First-principles data

Crystal & Space group & Case & Theory & Remark & Result \\
\hline
Ba2SrPbSn4O12 & I4/mmm & - & mBJ & - & conduction-band effective mass 0.26 m_0 \\
NiSb2 & Pnnm & neutral Ni vacancy, 24-atom cell & DFT (PBEsol) & - & DOS within ~0.4 eV of E$_{F}$ 0.453 states/eV per atom \\
rhombohedral Ge$_{2}$TiSnO$_{6}$ & R3m & Nb substitutional on Ti (Nb$_{Ti}$), 1 out of 4 & DFT (PBE) & doubtful & net spin magnetization integrated over the cell 0.406 Bohr magnetons; maximum local spin moment 0.075 Bohr magnetons \\
orthorhombic Ti$_{4}$CN$_{3}$ & Cmmm & neutral vacant Ti site (Va$_{Ti}$) (next to 2 C and 4 N), simulation box of 32 atoms & DFT (PBE) & - & mean outward NN displacement Δr around the defect 0.059 Å; largest atomic shift in the host crystal 0.089 Å \\
WRuO4 & Cmmm & (100) surface, 10.1 Å film & DFT (PBEsol) & - & workfunction 5.59 eV \\
monoclinic ZnHg$_{2}$Be (001) surface & P2$_{1}$ & 12.6 Å slab & PW91 & - & calculated VBM–CBM gap 0.00 eV \\
trigonal AlGaBAs$_{3}$ & P3m1 & neutral vacant Ga site (Va$_{Ga}$), simulation box of 24 atoms & SCAN & doubtful & net spin magnetization integrated over the cell 1.037 Bohr magnetons \\
hexagonal TiSiC$_{2}$ & P6$_{3}$mc & Bi substitutional on Ti (Bi$_{Ti}$), x_Bi = 12.5% & DFT (PBE) & - & lattice constant a 3.207 Å; c-axis length 10.89 Å; average distance from the dopant site to its 4 nearest neighbors 2.240 Å; volume change per atom 2.514 % \\